DFT results

We ran r2SCAN+rVV10 on the etch step *NbF4 + *F → NbF5(g) (the Nb is an adatom, and takes F from the terrace) on Nb(110) + 0.8 F nm⁻² (terrace) (1.23 nm^2 surface supercell) and found that its Nb-F separation at the saddle point (bond formed in the reaction) is 2.61 Å and its lower limit of the imaginary vibrational frequency at the transition state is 58 cm⁻¹.